Formula; Space group; Case; Method; Cell volume per atom [Å³ per atom]
TaIrCoAl; R3m; under biaxial strain of -1% in the (110) plane; MACE-MPA-0 (machine-learned potential); 14.1